Calculated properties

Task: estimate the rev-vdW-DF2 result for HfI₄ adsorbate on a clean TiN(100) substrate (coverage 0.86 per nm², intact).
Answer: min. d(Hf–N), adsorbate Hf to surface N 2.06 Å

Q: What does rev-vdW-DF2 give for HfN adsorbed on Hf/N-terminated HfN(100) (remark: the program warned about an electronic state)?
A: The minimum bond length from adsorbed-species hafnium to surface nitrogen is 2.12 Å, the minimum Hf-Hf bond length between adsorbate and surface is 2.98 Å, the minimum bond length from adsorbed-species nitrogen to surface hafnium is 2.00 Å and the d(Hf–N) in the adsorbate is 1.87 Å.